{"compound": "adsorbate-free Pd (111) facet", "system": "surface Pd atom (bonded to H and 9 Pd; level with the adsorbate-free surface's top heavy atom; one of 2 alike) beside reacted HCl (split into Cl (on Pd) and H (on Pd)), adsorbate coverage of 0.95 per nm²", "method": "r²SCAN ΔSCF on r²SCAN+rVV10 geometries", "remark": "other products may be lower", "core-level Pd 3d5/2 binding energy (from the Fermi level, calibrated to one measured line) [eV]": 335.06, "core-level Pd 3d5/2 binding-energy shift (relative to the substrate's own line) [eV]": -0.03, "initial-state part of the Pd 3d5/2 shift (relative to the substrate's own line) [eV]": -0.33, "final-state (screening) part of the Pd 3d5/2 shift (relative to the substrate's own line) [eV]": 0.30}